(0001) LaF3, ligand transfer F* + BCl3 → Cl* + BFCl2, which hands Cl to a top La atom (originally bonded to 9 F; already with 2 Cl in place of as many F), 1.33 nm² cell
functional: r²SCAN+rVV10
remark: not checked against measurements
energy of the most strongly bound state found relative to the separated reactants: -1.95 eV

non-crystalline HfF4, ligand transfer F* + SiCl2(CH3)2 → Cl* + SiFCl(CH3)2, which hands Cl to a top Hf atom (originally bonded to 6 F), 1.39 nm² cell
functional: RPBE//r²SCAN+rVV10
remark: not checked against measurements; one site of one small amorphous model
energy of the most strongly bound state found relative to the separated reactants: -0.33 eV
ΔE from the most strongly bound state found to the isolated products: 0.25 eV

(01-12) InF3, ligand transfer F* + GeCl4 → Cl* + GeFCl3, which hands Cl to a top In atom (originally bonded to 6 F), 1.17 nm² cell
functional: ωB97M-V//r²SCAN+rVV10
remark: not checked against measurements
energy of the most strongly bound state found relative to the separated reactants: -0.95 eV
ΔE from the most strongly bound state found to the isolated products: 0.71 eV

fluorinated (10-10)-oriented wurtzite ZnO, fluorine areal density 11.9×10¹⁴ cm⁻², ligand transfer F* + SiCl3(CH3) → Cl* + SiFCl2(CH3), which hands Cl to a top Zn atom (originally bonded to 4 F and 1 O), 1.34 nm² cell
functional: ωB97M-V//r²SCAN+rVV10
remark: not checked against measurements; the surface is metastable, as it has a lower form
energy of the most strongly bound state found relative to the separated reactants: -1.69 eV
ΔE from the most strongly bound state found to the isolated products: 0.65 eV

F-terminated β-Ga2O3(010) (11.6 F/nm²), ligand transfer F* + SiCl(CH3)3 → Cl* + SiF(CH3)3, which hands Cl to a top Ga atom (originally bonded to 3 F and 2 O), 1.37 nm² cell
functional: ωB97M-V//r²SCAN+rVV10
remark: not checked against measurements; the surface is metastable, as it has a lower form
energy of the most strongly bound state found relative to the separated reactants: -1.92 eV
ΔE from the most strongly bound state found to the isolated products: 1.15 eV

non-crystalline HfOF2, ligand transfer F* + BCl3 → Cl* + BFCl2, which hands Cl to a top Hf atom (originally bonded to 6 F), 1.39 nm² cell
functional: r²SCAN+rVV10
remark: not checked against measurements; one site of one small amorphous model
energy of the most strongly bound state found relative to the separated reactants: -1.39 eV
ΔE from the most strongly bound state found to the isolated products: 1.05 eV

α-AlF3(11-20), ligand transfer F* + HI → I* + HF, which hands I to a top Al atom (originally bonded to 5 F), 1.39 nm² cell
functional: HSE06-D3(BJ)//r²SCAN+rVV10
remark: not checked against measurements
energy of the most strongly bound state found relative to the separated reactants: -1.00 eV
ΔE from the most strongly bound state found to the isolated products: 1.17 eV

fluorinated bixbyite In2O3(111) with 3.4 F/nm², ligand transfer F* + BCl3 → Cl* + BFCl2, which hands Cl to a top In atom (originally bonded to 3 O and 3 F), 1.78 nm² cell
functional: RPBE//r²SCAN+rVV10
remark: not checked against measurements
energy of the most strongly bound state found relative to the separated reactants: -1.23 eV
ΔE from the most strongly bound state found to the isolated products: 0.51 eV

β-ZrF4(100) with one ZrF4 adunit, ligand transfer F* + AlCl(CH3)2 → Cl* + AlF(CH3)2, which hands Cl to the added Zr atom (originally bonded to 6 F; already with 1 Cl in place of as many F), 1.54 nm² cell
functional: RPBE//r²SCAN+rVV10
remark: not checked against measurements
energy of the most strongly bound state found relative to the separated reactants: -0.29 eV
ΔE from the most strongly bound state found to the isolated products: 0.67 eV

fluorinated monoclinic ZrO2(-111), with 18.0 F per nm², ligand transfer F* + In(CH3)3 → CH3* + InF(CH3)2, which hands CH3 to a top Zr atom (originally bonded to 5 F and 3 O), 1.33 nm² cell
functional: r²SCAN+rVV10
remark: not checked against measurements; the starting site has a lower form; the surface is metastable, as it has a lower form
energy of the most strongly bound state found relative to the separated reactants: -1.43 eV
ΔE from the most strongly bound state found to the isolated products: 2.42 eV

fluorinated α-Al2O3 (0001) surface with an F coverage of 10.2 nm⁻², ligand transfer F* + Sn(acac)2 → acac* + SnF(acac), which hands acac to a top Al atom (originally bonded to 2 O and 2 F), 1.37 nm² cell
functional: ωB97M-V//r²SCAN+rVV10
remark: not checked against measurements; the starting site has a lower form
energy of the most strongly bound state found relative to the separated reactants: -3.43 eV
ΔE from the most strongly bound state found to the isolated products: 1.93 eV

amorphous GaF3, ligand transfer F* + SiHCl(CH3)2 → Cl* + SiHF(CH3)2, which hands Cl to a top Ga atom (originally bonded to 5 F), 1.39 nm² cell
functional: r²SCAN+rVV10
remark: not checked against measurements; one site of one small amorphous model
energy of the most strongly bound state found relative to the separated reactants: -1.42 eV
ΔE from the most strongly bound state found to the isolated products: 0.67 eV

ZnF2(110) plus one ZnF2 unit, ligand transfer F* + HCl → Cl* + HF, which hands Cl to the added Zn atom (originally bonded to 5 F), 1.65 nm² cell
functional: ωB97M-V//r²SCAN+rVV10
remark: not checked against measurements
energy of the most strongly bound state found relative to the separated reactants: -1.11 eV

HfO2(-111) (monoclinic, fluorinated surface, 18.3 F/nm²), ligand transfer F* + Al(CH3)3 → CH3* + AlF(CH3)2, which hands CH3 to a top Hf atom (originally bonded to 5 F and 3 O), 1.31 nm² cell
functional: HSE06-D3(BJ)//r²SCAN+rVV10
remark: not checked against measurements; the starting site has a lower form; the surface is metastable, as it has a lower form
energy of the most strongly bound state found relative to the separated reactants: -1.82 eV
ΔE from the most strongly bound state found to the isolated products: 1.99 eV

ScF3(100) at its fivefold site, ligand transfer F* + GaCl3 → Cl* + GaFCl2, which hands Cl to a top Sc atom (originally bonded to 5 F), 1.62 nm² cell
functional: ωB97M-V//r²SCAN+rVV10
remark: not checked against measurements
energy of the most strongly bound state found relative to the separated reactants: -2.63 eV
ΔE from the most strongly bound state found to the isolated products: 2.98 eV